Computed values

MS1 predicts that BiSbTe2I2 (Pm) (remark: doubtful: it includes the strain energy of another functional's geometry) has a mixing energy relative to BiTeI and SbTeI in the P3m1 structure of 0.410 meV per atom.